Computed values

Compound & Symmetry & Functional & Result \\
\hline
orthorhombic Be3 S1 Te3 Zn1 & Ima2, no. 46 & DFT (r2SCAN) & hole effective mass mh* harmonically averaged over directions 0.329 m0; ΔE relative to the R3m configuration 3.564 meV/atom \\
monoclinic Cu4 Pt3 Sn1 & C2/m, no. 12 & DFT (r2SCAN) & mean distance d_avg of the 12 nearest atoms from the Cu site 2.715 angstrom \\